Calculated properties

Compound  Case  Theory  Remark  Reaction enthalpy at 298 K [eV]
reaction Ru(CH2CHCHCH2)(PhEt)(g) + 24 H2O(g) → Ru(s) + 12 CO2(g) + 32 H2(g)  PhEt: ethylbenzene  ωB97M-V with measured sublimation enthalpies  this method missed its lab check  9.42
reaction Ir(C2H4)2Cp(g) + AlI3(g) + 1/2 H2(g) → IrAl(s) + CpH(g) + 2 C2H4(g) + 3/2 I2(g)  -  ωB97M-V with measured sublimation enthalpies and rev-vdW-DF2's formation energy of the solid  this method missed its lab check  1.30
reaction Co(iPr-dad)2(g) + Si2H6(g) → CoSi2(s) + 8/3 CH3CCH(g) + 2 CH3CN(g) + C2H4(g) + 2 HCN(g) + 23/3 H2(g)  iPr-dad: 1,4-diisopropyl-1,4-diazabutadiene  ωB97M-V with measured sublimation enthalpies and rev-vdW-DF2's formation energy of the solid  this method missed its lab check  8.49
reaction Mo(N(CH3)2)4(g) + 8 H2O(g) → Mo(s) + 8 CO(g) + 20 H2(g) + 2 N2(g)  -  CCSD(T) with measured sublimation enthalpies  -  9.55
formation of solid MoSi2 from MoCl4(g) and 6 SiH2I2(g) with release of SiCl4(g), 3 SiI4(g) and 6 H2(g)  -  ωB97M(2) with measured sublimation enthalpies and rev-vdW-DF2's formation energy of the solid  the same calculation in ωB97M-V missed its lab check  -5.22
reaction 3 IrCl(CO)3(g) + 13/4 Si2H6(g) → Ir3Si5(s) + 3/2 SiCl2(g) + 9 CO(g) + 39/4 H2(g)  -  ωB97M(2) with measured sublimation enthalpies and rev-vdW-DF2's formation energy of the solid  the same calculation in ωB97M-V missed its lab check  -1.05
reaction Rh(acac)(CO)2(g) + 3/2 N2H4(g) → Rh(s) + 3 HCN(g) + 4 CO(g) + 5 H2(g)  acac: acetylacetonate  ωB97M-V with measured sublimation enthalpies  this method missed its lab check  4.88
reaction Ta(CH3)3Cl2(g) + 2 SiH3N(CH3)2(g) → TaSi2(s) + 2 CH3NCH2(g) + 3/2 H2(g) + 3 CH4(g) + 2 HCl(g)  -  ωB97M-V with measured sublimation enthalpies and rev-vdW-DF2's formation energy of the solid  this method missed its lab check  0.02
reaction Cu(dmap)2(g) + 4 AlH3(N(CH3)3)(g) → CuAl2(s) + 2 AlH2(dmap)(g) + 4 N(CH3)3(g) + 4 H2(g)  dmap: 1-dimethylamino-2-propoxide  ωB97M-V with measured sublimation enthalpies and rev-vdW-DF2's formation energy of the solid  this method missed its lab check  -3.07
reaction IrCl(CO)3(g) + 1/2 [AlI3]2(g) → Ir(s) + AlClI2(g) + 3 CO(g) + 1/2 I2(g)  -  ωB97M-V with measured sublimation enthalpies  this method missed its lab check  1.58
reaction Ni(CH2CHCH2)2(g) + 3 Al(CH3)3(g) → NiAl3(s) + 15/2 C2H2(g) + 11 H2(g)  -  ωB97M-V with measured sublimation enthalpies and rev-vdW-DF2's formation energy of the solid  this method missed its lab check  16.64
the reaction Pt(MeCp)(CH3)3(g) + SiH2Cl2(g) → PtSi(s) + cyclo[C(CH2)CHCHCHCH](g) + 3/2 C2H4(g) + 2 H2(g) + 2 HCl(g)  -  ωB97M(2) with measured sublimation enthalpies and rev-vdW-DF2's formation energy of the solid  the same calculation in ωB97M-V missed its lab check  1.50
reaction Ru(C6H6)(chd)(g) + AlCl3(g) + 1/2 H2(g) → RuAl(s) + 2 C6H6(g) + 3 HCl(g)  chd: 1,3-cyclohexadiene  CCSD(T) with measured sublimation enthalpies and rev-vdW-DF2's formation energy of the solid  -  1.06
reaction 3 Rh(Me-amd)(CO)2(g) + 4 SiH3N(CH3)2(g) → Rh3Si4(s) + 3 CH3NCCH2(g) + 4 CH3NCH2(g) + 3 HCN(g) + 6 CO(g) + 25/2 H2(g)  Me-amd: N,N'-dimethylacetamidinate  ωB97M-V with measured sublimation enthalpies and rev-vdW-DF2's formation energy of the solid  this method missed its lab check  9.23
reaction 6 Al(CH3CH(CH2)CH3)3(g) + 1/2 [ScCl3]2(g) → Al3Sc(s) + 3 Al(CH3CH(CH2)CH3)2Cl(g) + 12 CH3C(CH2)CH3(g) + 6 H2(g)  -  ωB97M(2) with measured sublimation enthalpies and rev-vdW-DF2's formation energy of the solid  the same calculation in ωB97M-V missed its lab check  7.84
conversion of W(C6H6)2(g) + 2 SiHCl3(g) + 2 H2(g) into WSi2(s) + 2 C6H6(g) + 6 HCl(g)  -  ωB97M(2) with measured sublimation enthalpies and rev-vdW-DF2's formation energy of the solid  the same calculation in ωB97M-V missed its lab check  1.75